According to TPSSh, ordered SrSe0.5Te0.5 (R-3m) has a calculated smallest direct gap of 3.079 eV.
According to HSE06, hexagonal Ni2P has a density of states within about 0.2 eV of the Fermi level of 0.379 states/eV per atom.
At the PET-MAD-S 1.6 (machine-learned potential) level, Ba2MgB2S6 (C2/m) shows a shear modulus (Hill average) of 19.69 GPa, a Young's modulus (Hill average) of 51.34 GPa, a Poisson's ratio (Hill average) of 0.303, a longitudinal speed of sound in a polycrystal of 4.514 km/s, a transverse speed of sound in a polycrystal of 2.397 km/s and an elastic Debye temperature of 282.1 K.
According to PBEsol, ordered Sc0.5Al0.5N (P3m1) (at 2.5 GPa) has a lowest optical phonon at the zone centre (negative if imaginary) of 210.2 cm⁻¹, a mean lattice thermal conductivity at 300 K of 71.79 W/(m K), a lattice thermal conductivity across the c axis at 300 K of 77.26 W/(m K), a lattice thermal conductivity along the c axis at 300 K of 60.85 W/(m K) and a mean lattice thermal conductivity at 300 K with a single isotope of each element of 71.83 W/(m K).
According to r²SCAN, Ag3CuCl4 (I-42m) (+3.6% biaxial strain in the (100) plane) has a volume of 24.6 Å³ per atom.
According to r²SCAN+D3(BJ), La3CuGeSe7 (P63) has an energy of formation of -1.65 eV per atom.
According to PBEsol, CsCu3S2 (C2/m) has a lowest optical phonon at the zone centre (negative if imaginary) of 29.33 cm⁻¹.
According to r²SCAN, CuGa3As2Te2 (P-4m2) (+1% biaxial strain in the (110) plane) has a lowest optical phonon at the zone centre (negative if imaginary) of 50.26 cm⁻¹.
At the HSE06 level, beta-Al2TiO5 (Cmcm) (+2.4% uniaxial strain along [010], other dimensions held) shows a calculated band gap of 4.73 eV.
At the LAK level, ordered Ga0.2Al0.8As0.6Sb0.4 (R3m) (remark: doubtful: it includes the strain energy of another functional's geometry) shows an energy of formation of -0.39 eV per atom.
At the PET-OMat-S (machine-learned potential) level, Nb3W2 (I4/mmm) shows a lowest optical phonon at the zone centre (negative if imaginary) of 82.58 cm⁻¹.
At the HSE06 level, Mo2Cr3Fe (R-3m) (at 8 GPa) shows a lowest optical phonon at the zone centre (negative if imaginary) of 120.7 cm⁻¹.
At the rVV10 level, Bi2Te3-type In2Te3 (-2.4% [0001] uniaxial strain) shows a density of states within about 0.2 eV of the Fermi level of 0.322 states/eV per atom, an energy relative to the unstrained cell of 1.942 meV/atom and a uniaxial stress, positive in tension of -0.826 GPa.
At the r²SCAN level, MnW2Co3Pt3Ni3 (P-1) shows a calculated band gap of 0.00 eV.
At the r²SCAN level, MgScZr2C (P4/mmm) shows a resistivity times mean free path, ρλ (along c) of 23.35 10⁻¹⁶ Ω m².
According to HSE06, TaAs (I41md) has a volume of 17.2 Å³ per atom.